DFT results

## SrSmThAl6 [P6mm]
r2SCAN meta-GGA results
formation energy: -0.42 eV atom⁻¹

## β-ZrNBr
HSE06 hybrid DFT results
calculated Eg^dir: 3.06 eV